Formula  Space group  Case  Theory  Remark  Result
free-standing HfO2 slab (parent phase: tetragonal P42/nmc, orientation: (001), cation layers: 8)  -  reference cell for hkl: 3.6 × 3.6 × 5.2 Å, adsorbate loading per face: 2 H2O per 25 Å²  r2SCAN+rVV10  not checked against measurements; it may have no barrier to the lower form; only metastable  cation interlayer relaxation Δd_1,2 vs. bulk (counted from the surface inward, top and bottom averaged) -1.2 %; cation interlayer relaxation Δd_2,3 vs. bulk (counted from the surface inward, top and bottom averaged) -1.0 %; cation interlayer relaxation Δd_3,4 vs. bulk (counted from the surface inward, top and bottom averaged) -0.6 %; cation interlayer relaxation Δd_4,5 vs. bulk (counted from the surface inward, top and bottom averaged) -0.5 %
gas-phase ion-pair formation e⁻ + TiCl4(SMe2) → TiCl3(SMe2)⁺ + Cl⁻ + e⁻  -  -  B2GP-PLYP-D3(BJ)//ωB97X-D3(BJ)  not checked against measurements  0 K thermochemical threshold energy 6.88 eV
an isolated pair of neutral O and Pb atoms  -  lowest electronic state found, classical scattering by the repulsive part of the potential, by centre-of-mass energy  scalar-relativistic PBE0  not checked against measurements  elastic momentum-transfer cross section Qm at 100 eV 3.34 Å²; elastic momentum-transfer cross section Qm at 300 eV 2.02 Å²; elastic momentum-transfer cross section Qm at 1000 eV 1.03 Å²; elastic momentum-transfer cross section Qm at 3000 eV 0.496 Å²
CH3CN* on Ni/Si-terminated NiSi(111)  -  -  RPBE//rev-vdW-DF2  the same calculation in rev-vdW-DF2 missed its lab check  adsorption energy E_ads (negative = bound) -0.87 eV; formation energy taking CH4(g), NH3(g) and H2(g) as reference states 2.61 eV
cubic MgO  No. 225  struck O lattice atom, 6 Mg nearest neighbours, 184-atom supercell at 0 K, initial velocity ~3° from [211] and 33° from the vector to one of those neighbours, aimed to miss the Mg atom 1.8 Å ahead by 1.1 Å  r2SCAN molecular dynamics  -  maximum kinetic energy of any atom other than the PKA at a recoil energy of 42.8 eV 17.0 eV; maximum kinetic energy of any atom other than the PKA at a recoil energy of 51.4 eV 22.3 eV; maximum kinetic energy of any atom other than the PKA at a recoil energy of 61.6 eV 26.2 eV
free-standing ZrO2 slab (parent phase: monoclinic P21/c, orientation: (-111), cation layers: 5)  -  clean film held at -3% biaxial lattice strain  one-shot HSE06 on r2SCAN+rVV10 orbitals and geometries  not checked against measurements  surface formation energy (mean of both faces, relative to the equally strained crystal) 0.92 J/m^2; excess energy over the strain-free bulk monoclinic polymorph (P21/c) 327.8 meV per cation; total energy of the uncleaved crystal at matching strain relative to that of undeformed monoclinic bulk (space group P21/c) 87.5 meV per cation
formation of the ZrF3⁺/Cl⁻ ion pair in electron collisions with free ZrF3Cl molecules  -  -  r2SCAN-D4//ωB97X-D3(BJ)  not checked against measurements  0 K thermochemical threshold energy 9.40 eV
single Ta_Al defect 2.8 Å beneath the Al-terminated RuAl(100) surface  -  -  r2SCAN+rVV10 on rescaled rev-vdW-DF2 geometries  the same calculation in rev-vdW-DF2 missed its lab check on pure metals  Ta_Al defect formation energy with chemical potentials from solid Ta and solid Al -0.29 eV; segregation energy ΔE_seg referenced to a like site 5.8 Å beneath the surface (negative values favour this site) 0.27 eV
zinc blende BN  -  V_N–V_B, most favourable atomic arrangement for each defect charge  HSE06  not checked against measurements  lowest eigenvalue of the elastic dipole tensor in charge state 0 (positive for lattice expansion) -2.2 eV; P2 (q = 0), elastic dipole tensor eigenvalue with P1 ≤ P2 ≤ P3 (positive for expansion) 15.5 eV; highest principal component of the elastic dipole tensor, P_max (charge state 0, positive for expansion of the host) 15.5 eV
clean (110) surface of tungsten  -  reaction Mo(CO)6 → Mo(CO)6* (between the inhibitors) at a full inhibitor layer of bis(dimethylamino)dimethylsilane (bound by SiMe2(NMe2)2 → SiC4H12N* + C2H6N*; 1.3 per nm²), 1.48 nm² periodic slab, gas held at 10 Pa  transition-state theory on optB88-vdW//r2SCAN+rVV10  not checked against measurements; from a constrained structure, not a true saddle; the inhibitors move aside, over an unknown barrier; the top may be a constrained point on the way into the layer; with estimated vibrations  log10 of the net rate per site in s⁻¹ at 150 °C, ignoring competing reactions -2.5; log10 of the net rate per site in s⁻¹ at 250 °C, ignoring competing reactions -2.5; log10 of the net rate per site in s⁻¹ at 350 °C, ignoring competing reactions -2.4
hexagonal TaSi2  No. 180  Ge_Ta  RPBE  not checked against measurements  E_f − E_f,min for Ge sites, Ta-rich limit bounded by zero native defect formation energy 5.90 eV; E_f − E_f,min for Ge sites, Si-rich limit bounded by zero native defect formation energy 0.27 eV; ΔEf relative to the most stable Ge site (midpoint chemical potentials) 3.08 eV
cubic diamond (C)  -  Sb_C, μ_tot(q = +1) = 0 μB, μ_tot(q = 0) = 1 μB  HSE06  such values missed their lab check  ΔE_rel at q = +1, initial geometry q = 0 0.23 eV; electron–phonon coupling strength (Huang–Rhys factor) in charge state +1, from the geometry of charge state 0 5.9; effective phonon energy at charge +1, +1/0 configuration coordinate 39 meV; ΔE_rel at q = 0, initial geometry q = +1 0.10 eV; electron–phonon coupling strength (Huang–Rhys factor) in charge state 0, from the geometry of charge state +1 3.1; effective phonon energy at charge 0, +1/0 configuration coordinate 31 meV
pristine (100) facet of Cu  -  ordered monolayer of the carboxylic acid C19H38O2 (R-COOH → RCOO* + ½ H2, R = octadecyl), coverage 3.94 molecules nm⁻², 1 per surface cell  rev-vdW-DF2  this kind of calculation missed its lab check  coating thickness t (highest atom of the surface before coating to highest atom of the monolayer, H ignored) 17.8 Å
bixbyite In2O3  -  F_i, most favourable atomic arrangement for each defect charge  DD-r2SCAN  the supercell may bias an open shell's anisotropy; not checked against measurements  lowest eigenvalue of the elastic dipole tensor in charge state 0 (positive for lattice expansion) 5.0 eV; P2 (q = 0), elastic dipole tensor eigenvalue with P1 ≤ P2 ≤ P3 (positive for expansion) 9.7 eV; highest principal component of the elastic dipole tensor, P_max (charge state 0, positive for expansion of the host) 13.0 eV
β-Si3N4(0001) (6.0 NH2/nm², 6.0 NH/nm²)  -  O atom (in O2; bonded to O) of reacted O3 (split into O2 (on Si) and H2NO (with NH2 from the slab, with no bond to the surface)), coverage 0.67 × 10¹⁴ cm⁻²  r2SCAN ΔSCF on r2SCAN+rVV10 geometries  its lab check passed, but had no case like this; other products may be lower; less sure, as electrons probably drifted into a level that the hole pulls down  O 1s XPS binding energy referred to the vacuum level of the surface before adsorption and calibrated to a single measured peak 535.88 eV
zinc blende InAs  No. 216  Cl_As, atoms exchanged with reservoirs of the pure elements  r2SCAN+rVV10 with HSE06 band edges  not checked against measurements  formation energy for EF in the middle of the band gap -0.85 eV; equilibrium charge state for a mid-gap Fermi level 2 e
tetragonal HfGa2  No. 141  DFT-r2SCAN optimised crystal structure  r2SCAN + Boltzmann transport with a constant mean free path  not checked against measurements  three-axis average of the transverse orbital MR at a field-mean free path product of 100 T nm 3.2 %; three-axis average of the transverse orbital MR at a field-mean free path product of 1000 T nm 58 %; ordinary (orbital) longitudinal magnetoresistance averaged over three axes at a field–mean-free-path product of 100 T nm 1.4 %; ordinary (orbital) longitudinal magnetoresistance averaged over three axes at a field–mean-free-path product of 1000 T nm 25 %
Ta(cyclo[CCHCHCHCH])* dissociation on Al-terminated Al3Ta(110) (forming Ta* + cyclo[CCHCHCHCH]*)  -  -  harmonic transition-state theory on r2SCAN+rVV10//rev-vdW-DF2  the same calculation in rev-vdW-DF2 missed its lab check on barriers; only an estimate, as no saddle converged  base-10 logarithm of the forward reaction rate constant in s⁻¹ at 200 °C -16.9; base-10 logarithm of the forward reaction rate constant in s⁻¹ at 300 °C -11.6; base-10 logarithm of the forward reaction rate constant in s⁻¹ at 400 °C -7.9; log10 kb (s⁻¹ per site, unit coverages) at 300 °C 9.3
low-density non-crystalline InGaZnO4 (mass density 5.53 g/cm³)  -  Ga atom (with a share of the trapped electrons; neighbours O at 1.87, 1.87 and 1.93 Å; nearest metal In at 2.59 Å; 1.82 Å from the defect) at an O vacancy (charge 0; the missing O was bonded to 3 In and 1 Ga; nearest metals In at 1.5 Å, Ga at 1.8 Å, In at 2.6 Å, In at 2.7 Å and Ga at 3.2 Å)  HSE06 on r2SCAN geometries  such values missed their lab check; a learned potential made the glass; includes a lasting rearrangement of the glass  ⁷¹Ga quadrupole coupling constant (C_Q) -22.4 MHz; quadrupolar asymmetry 0.61
hexagonal La2O3  -  O_i–Al_La, most favourable atomic arrangement for each defect charge  HSE06  the supercell may bias an open shell's anisotropy; not checked against measurements  biaxial strain coefficient of the formation energy ((001) plane, tensile strain positive) in charge state +1, Fermi energy at the valence-band maximum 188 meV/%; lowest slope of formation energy vs. tensile strain among defect orientations, uniaxial stress along [100], charge +1, Fermi level at the valence band maximum -49 meV/%; maximum strain derivative of the defect formation energy over orientations, uniaxial tension along [100], charge state +1, Fermi level at the VBM 77 meV/%
amorphous InGaZnO_x (In/Ga/Zn molar ratio 4/1/1)  -  Ga atom (bonded to 4 O and 1 H; to 4 O without the defect; 1.74 Å from the defect) at interstitial H (charge -1; as H on metal; nearest metals Zn at 1.7 Å, Ga at 1.7 Å, Zn at 2.3 Å, Zn at 2.7 Å and Ga at 3.1 Å)  r2SCAN  not checked against measurements; a learned potential made the glass; usually not the lowest form at this charge; without the cell's charged background, about 0.2 eV higher per unit of positive charge; with the core hole its sign may differ  initial-state Ga 1s core-level binding energy shift relative to the Ga average in the defect-free film -0.10 eV; change in the atom's initial-state Ga 1s binding energy on introducing the defect -0.12 eV
the fcc Rh(111) / Ir2Si-terminated MnP-type IrSi(101) junction  -  listed from the bottom up, matched at 12:3 surface cells, strained by up to 2.4%, close-packed rows parallel  LAK + Landauer transport  the same calculation in r2SCAN missed its lab check on sharp joins of pure metals; an idealized interface; may not be converged; a lower structure may exist  specific resistance (resistance × area) 5.97 fΩ m²; mean reflection coefficient for electrons arriving from the bottom Rh layer 94.7 %; averaged electron reflection probability from the overlying IrSi side 44.8 %; Landauer conductance per unit area 0.1167 ×10¹⁵ S/m²
wurtzite-structure AlN with 4.17% of its cation sites occupied by La  -  zero pressure, one Al46La2N48 SQS  HSE06  -  κ⊥ (static, perpendicular to c, fixed strain) 8.53; static dielectric constant parallel to c at constant strain, ε∥^S 10.21
tetragonal TiTaN2  No. 141  Ru_Ta, alloy with ordered site occupancies  r2SCAN  -  net Bader charge of ruthenium 0.19 e; Ru site moment, m(Ru) 0.0 μB; defect relaxation volume 4.7 Å^3; minimum Ru-N distance 1.95 Å; minimum Ru-Ti distance 2.49 Å